DFT results

With r2SCAN-D4//ωB97X-D3(BJ), we obtain for the gas-phase dissociative electron attachment e⁻ + AsCl2(OiPr) → AsCl2 + OiPr⁻ (remark: not checked against measurements) a thermochemical threshold energy at 0 K of 1.40 eV.